Calculated properties

Q: What does SCAN+rVV10 give for Ca3IrIn3Ge2 (space group P-62m)?
A: The density of electronic states g(E) within roughly 0.2 eV on either side of the Fermi level is 0.597 states/eV per atom.